DFT results

We ran r2SCAN+rVV10 on BaPtNiAl5(100) surface [Imm2] (10.3 Å thick layer) and found that its calculated band gap is 0.0 eV.

We ran DFT-PBEsol on ThCuPO(100) surface [P4/nmm] (11.6 Å thick layer) and found that its calculated band gap is 0.0 eV.

When bulk TaRh (phase not stated) is measured, the band gap is 0 eV (a metal, no gap). When TaRh(101) surface [P4/mmm] (9.1 Å thick layer) is calculated with DFT-HSE06, the calculated band gap is 0.0 eV.

When a (110) thin film of Ta2WCu (with a thickness of about 9 Å) is calculated with HISS, the calculated band gap is 0.0 eV.

When the (110) surface of Sc5CoAg4 [P4/mmm] (9.2 Å film) is calculated with DFT-r2SCAN, the calculated band gap is 0.0 eV.

We ran HSE06+D3(BJ) on TiNbTe [P4/nmm] and found that its calculated band gap is 0.0 eV.

We ran HSE12s on the (001) surface of TiTaO4 [P21/c] (10.1 Å film) and found that its calculated band gap is 2.5 eV.

We ran HSE06+D3 on an isolated sheet of HgPF6Br [P1] (1-layer slab) and found that its calculated band gap is 3.8 eV.

When ScTiPd2 [P4/mmm] is calculated with DFT-PBEsol, the calculated band gap is 0.0 eV.

When NbRhNi2 [Pmmn] is calculated with DFT-r2SCAN, the calculated band gap is 0.0 eV.

We ran BEEF-vdW on TaPd5 [P2/m] and found that its calculated band gap is 0.0 eV.

When HfZr3Ti4Ge4 [Amm2] is calculated with DFT-r2SCAN, the calculated band gap is 0.0 eV.

Experiment gives bulk AgF (Fm-3m) a band gap of 2.8 eV. When silver fluoride(10-10) surface [P63/mmc] (13.2 Å thick layer) is calculated with DFT-PBEsol, the calculated band gap is 0.0 eV.

We ran HISS on Zr4NiCu(100) surface [I422] (9.8 Å thick layer) and found that its calculated band gap is 0.0 eV.

When a (001) thin film of ZrAg4 (t_film ≈ 14 Å, surface ∥ parent {110}_cubic, outermost Ag → Cd) is calculated with DFT-HSE06, the calculated band gap is 0.0 eV.

We ran DFT-PBEsol on the (100) surface of Co3NiCu3 [I4mm] (6.2 Å film) and found that its calculated band gap is 0.0 eV.